Simulation summary

We ran r²SCAN's bands fitted to HSE06's (with spin-orbit coupling) on La3Au3Sb4 in I-43d (temperature: 300, bands: hse06, carriers: electrons, doping: 19) and found that its band gap used in the calculation (HSE06 with spin-orbit coupling) is 0.77 eV.
We ran r²SCAN's bands fitted to HSE06's (with spin-orbit coupling) on AgBSe2 in Pna21 (temperature: 900, bands: hse06, carriers: electrons, doping: 19) and found that its band gap used in the calculation (HSE06 with spin-orbit coupling) is 2.68 eV.
When Na2CuSb in Cmcm (temperature: 600, bands: hse06, carriers: holes, doping: 19) is calculated with r²SCAN's bands fitted to HSE06's (with spin-orbit coupling), the band gap used in the calculation (HSE06 with spin-orbit coupling) is 0.95 eV.
We ran r²SCAN's bands fitted to HSE06's (with spin-orbit coupling) on Si19C4 in P-43n (temperature: 900, bands: hse06, carriers: holes, doping: 19) and found that its band gap used in the calculation (HSE06 with spin-orbit coupling) is 1.48 eV.
When InTl3TeSe3 in Cm (temperature: 600, bands: hse06, carriers: electrons, doping: 19) is calculated with r²SCAN's bands fitted to HSE06's (with spin-orbit coupling), the band gap used in the calculation (HSE06 with spin-orbit coupling) is 0.58 eV.
When AgAuSb2Te2 in Cc (temperature: 600, bands: hse06, carriers: holes, doping: 19) is calculated with r²SCAN's bands fitted to HSE06's (with spin-orbit coupling), the band gap used in the calculation (HSE06 with spin-orbit coupling) is 0.58 eV.
When AlAg2BO4 in I-4 is calculated with r²SCAN's bands fitted to HSE06's (with spin-orbit coupling), the band gap used in the calculation (HSE06 with spin-orbit coupling) is 2.44 eV.
When GaSnSbO6 in P42nm (temperature: 300, bands: hse06, carriers: electrons, doping: 19) is calculated with r²SCAN's bands fitted to HSE06's (with spin-orbit coupling), the band gap used in the calculation (HSE06 with spin-orbit coupling) is 3.04 eV.
We ran r²SCAN's bands fitted to HSE06's (with spin-orbit coupling) on SnPd3O8 in Pmn21 and found that its band gap used in the calculation (HSE06 with spin-orbit coupling) is 1.57 eV.
We ran r²SCAN's bands fitted to HSE06's (with spin-orbit coupling) on TlInSe2 in R-3m and found that its band gap used in the calculation (HSE06 with spin-orbit coupling) is 0.21 eV.
When Au2AgGe2Si3P6 in I-42m (temperature: 900, bands: hse06, carriers: holes, doping: 19) is calculated with r²SCAN's bands fitted to HSE06's (with spin-orbit coupling), the band gap used in the calculation (HSE06 with spin-orbit coupling) is 0.74 eV.
When Al2In2GeTe4 in C2 (temperature: 600, bands: hse06, carriers: electrons, doping: 19) is calculated with r²SCAN's bands fitted to HSE06's (with spin-orbit coupling), the band gap used in the calculation (HSE06 with spin-orbit coupling) is 1.74 eV.
We ran r²SCAN's bands fitted to HSE06's (with spin-orbit coupling) on magnesium polonide in P63mc and found that its band gap used in the calculation (HSE06 with spin-orbit coupling) is 1.09 eV.
When Al2GeS in I-42d is calculated with r²SCAN's bands fitted to HSE06's (with spin-orbit coupling), the band gap used in the calculation (HSE06 with spin-orbit coupling) is 1.75 eV.
We ran r²SCAN's bands fitted to HSE06's (with spin-orbit coupling) on ordered Sn0.5Ge0.5Te in R3m and found that its band gap used in the calculation (HSE06 with spin-orbit coupling) is 0.51 eV.
We ran r²SCAN's bands fitted to HSE06's (with spin-orbit coupling) on Sn2Ag2Ge3P6 in I-42m (temperature: 300, bands: hse06, carriers: holes, doping: 19) and found that its band gap used in the calculation (HSE06 with spin-orbit coupling) is 0.46 eV.
We ran r²SCAN's bands fitted to HSE06's (with spin-orbit coupling) on chalcopyrite BeGeN2 (temperature: 300, bands: hse06, carriers: holes, doping: 19) and found that its band gap used in the calculation (HSE06 with spin-orbit coupling) is 4.45 eV.
We ran r²SCAN's bands fitted to HSE06's (with spin-orbit coupling) on Mg3SbAs in P3m1 (temperature: 600, bands: hse06, carriers: electrons, doping: 19) and found that its band gap used in the calculation (HSE06 with spin-orbit coupling) is 0.93 eV.
We ran r²SCAN's bands fitted to HSE06's (with spin-orbit coupling) on Bi2PbTe4 in R-3m (temperature: 600, bands: hse06, carriers: holes, doping: 19) and found that its band gap used in the calculation (HSE06 with spin-orbit coupling) is 0.28 eV.
When ZnSb2 in P21/c (temperature: 600, bands: hse06, carriers: holes, doping: 19) is calculated with r²SCAN's bands fitted to HSE06's (with spin-orbit coupling), the band gap used in the calculation (HSE06 with spin-orbit coupling) is 0.79 eV.
We ran r²SCAN's bands fitted to HSE06's (with spin-orbit coupling) on cubic barium stannate in Pm-3m and found that its band gap used in the calculation (HSE06 with spin-orbit coupling) is 2.60 eV.
When ZnMgAsI in P-3m1 (temperature: 900, bands: hse06, carriers: electrons, doping: 19) is calculated with r²SCAN's bands fitted to HSE06's (with spin-orbit coupling), the band gap used in the calculation (HSE06 with spin-orbit coupling) is 1.45 eV.
When ordered Mg0.5Cd0.5Sb2 in F222 (temperature: 600, bands: hse06, carriers: holes, doping: 19) is calculated with r²SCAN's bands fitted to HSE06's (with spin-orbit coupling), the band gap used in the calculation (HSE06 with spin-orbit coupling) is 0.95 eV.
We ran r²SCAN's bands fitted to HSE06's (with spin-orbit coupling) on CuTeCl5 in P4/n (temperature: 300, bands: hse06, carriers: electrons, doping: 19) and found that its band gap used in the calculation (HSE06 with spin-orbit coupling) is 1.43 eV.